First-principles data

r2SCAN+rVV10 with HSE06 band edges gives the InF3 (01-12)/SnSb2Te4 (0001) heterojunction a valence band offset ΔEv (positive if lower in SnSb2Te4) of -6.20 eV and a conduction band offset ΔEc (positive if lower in SnSb2Te4) of 0.0170 eV.

r2SCAN meta-GGA gives ZrFe4Si2 (201) in Pnnm an electron work function of 4.26 eV.

r2SCAN+rVV10 gives SrSn (010) grown on Bi2Se3O10 (100), lattice match 2 (remark: this method failed a lab check: work of separation) a separation work of 0.930 J/m^2.

r2SCAN+rVV10 with HSE06 band edges predicts that the BeTe (110)/Ba2SnO4 (001) heterojunction has a valence band offset ΔEv (positive if lower in Ba2SnO4) of 2.27 eV and a conduction band offset ΔEc (positive if lower in Ba2SnO4) of 0.234 eV.

r2SCAN+rVV10 gives TbAs (100) grown on PaAs (100) a separation work of 2.20 J/m^2, a shortest film–substrate distance of 2.88 Å and a contact potential difference of 0.674 eV.

r2SCAN+rVV10 gives InGaP2 (001) [zincblende (100)] grown on cubic C (100) a shortest film–substrate distance of 1.90 Å.

r2SCAN+rVV10 predicts that SiO2 (101) (P41212) grown on NdBO3 (100), lattice match 2 has a separation work of 2.85 J/m^2, a shortest film–substrate distance of 1.64 Å and an interface dipole of 2.31 eV.

r2SCAN+rVV10 with HSE06 band edges predicts that the ferroelectric orthorhombic ZrO2 (100)/Rb2PtCl6 (100) heterojunction has a valence band offset ΔEv (positive if lower in Rb2PtCl6) of -0.391 eV and a conduction band offset ΔEc (positive if lower in Rb2PtCl6) of 2.10 eV.

r2SCAN+rVV10 gives Li2Se (110) grown on AlInP2 (100) [zincblende (110)] a separation work of 1.41 J/m^2, a shortest film–substrate distance of 2.42 Å and an interface dipole of -1.32 eV.

r2SCAN+rVV10 with HSE06 band edges gives P-43n Ag3PO4(110) on P63/m Ba4Ta2O9(10-10) a valence band offset ΔEv (positive if lower in Ba4Ta2O9) of 0.00677 eV and a conduction band offset ΔEc (positive if lower in Ba4Ta2O9) of -3.82 eV.

r2SCAN+rVV10 predicts that KErS2 (10-14) grown on GaAs (110) has a separation work of 0.542 J/m^2, a shortest film–substrate distance of 2.43 Å and an interface dipole of -1.30 eV.

r2SCAN+rVV10 with HSE06 band edges gives TiSi2 (001) (Cmcm) on top of AlWO4 (20-1) (remark: this method failed a lab check: a barrier's change between two metals on one substrate) an n-type Schottky barrier of 0.343 eV and a p-type Schottky barrier of 1.99 eV.

r2SCAN+rVV10 predicts that the Ni (111)/ZnTiO3 (10−14) interface (remark: this method failed a lab check: a work of adhesion's change between two substrates) has an ideal work of separation (W_sep) of 1.56 J/m^2, an adhesion work (no more than twice the surface energy of the metal) of 1.56 J/m^2 and a contact angle (CA) of 112 deg.

r2SCAN+rVV10 with HSE06 band edges predicts that the KO (111)/CaMg2Sb2 (0001) heterojunction has a valence band offset ΔEv (positive if lower in CaMg2Sb2) of -2.61 eV and a conduction band offset ΔEc (positive if lower in CaMg2Sb2) of 0.451 eV.

r2SCAN+rVV10 gives LaNi2 (100) grown on ferroelectric orthorhombic HfO2 (100) (remark: this method failed a lab check: work of separation) a separation work of 2.00 J/m^2.

r2SCAN+rVV10 gives Fm-3m Al(100) on Pna21 ZnSiN2(010) (remark: this method failed a lab check: work of separation) a separation work of 1.85 J/m^2.